First-principles data

r²SCAN+rVV10 run on Si(111):F with one F per top Si, etch step (*Si)3SiF + Br(g) → (*Si)2SiBrF + *Si• (Br• breaking the Si-Si back bond), surface unit cell of 1.15 nm² (remark: its electronic state is in doubt) finished: equilibrium length of the newly formed Si-Br bond in the optimized product structure = 2.24 Å